Computed values

cesium hexachloroniobate(V) in R-3m by HSE06 => formation energy -1.60 eV per atom
NaLiZrF₆ in P312 by PBEsol => formation energy -3.38 eV per atom
SrTaPt in P4/nmm by LDA => formation energy -0.37 eV per atom
OsPdP in F-43m by r2SCAN => formation energy -0.23 eV per atom
Sr2IrRuFe2Si4 in C222 by PET-OMat-S (machine-learned potential) => formation energy -0.56 eV per atom
MgHg₄SSeTe₃ in Cm by PET-MAD-S 1.6+D3(BJ) (machine-learned potential) => formation energy -0.44 eV per atom
Hg₃SbAs₂P₃ in Cm by optB88-vdW (remark: doubtful: it includes the strain energy of another functional's geometry) => formation energy 0.06 eV per atom
LaCoAl₄Ge₂ in R-3m by r2SCAN => formation energy -0.48 eV per atom